First-principles data

Compound & System & Functional & Remark & Reaction energy of the ligand's uptake [eV] \\
\hline
a-ZrF₄ & reaction Zr(PMe3)* + PMe3(g) → Zr(PMe3)2* at a top Zr atom (originally bonded to 6 F), surface area of 1.39 nm² per cell & ωB97M-V//r2SCAN+rVV10 & not checked against measurements; a state may be metastable; one site of one small amorphous model & -0.97 \\
bare anatase TiO2(101) & reaction Ti(tfac)3* + Htfac(g) → Ti(tfac)4* + H* (on O) (tfac = trifluoroacetylacetonate) at a top Ti atom (originally bonded to 5 O), 1.55 nm² cell & RPBE//r2SCAN+rVV10 & not checked against measurements; a state may be metastable; crowded by its periodic images & 1.11 \\
fluorinated (1̄11) surface of monoclinic HfO₂ with 18.3 F atoms per nm² & reaction Hf(Me2amd)2* + F* + H(Me2amd)(g) → Hf(Me2amd)3* + HF(g) (Me2amd = N,N'-dimethylacetamidinate) at a top Hf atom (originally bonded to 6 F; already out on the surface, 6.3 Å from its lattice site), rebuilt surface, 1.31 nm² simulation cell & r2SCAN+rVV10 & not checked against measurements; includes a rearrangement of the surface; the surface has many rebuilt forms, and lower ones may exist; the surface is metastable, as it has a lower form & 0.49 \\
fluorinated rutile SnO2(110), with 9.3 F per nm² & reaction Sn(C2H5)* + F* + Zn(C2H5)2(g) → Sn(C2H5)2* + ZnF(C2H5)(g) at a top Sn atom (originally bonded to 5 O and 1 F), 1.29 nm² cell & rev-vdW-DF2//r2SCAN+rVV10 & not checked against measurements; a state may be metastable; sensitive to the slab's thickness & 1.51 \\